Computed values

At the r²SCAN level, LaCmAu2 (Fm-3m, #225) shows a cell volume per atom of 25.6 Å^3/atom. According to r²SCAN, Li6Tc3N6HF2 (P6_3/mcm, #193) has a heat of formation of -1.14 eV/atom.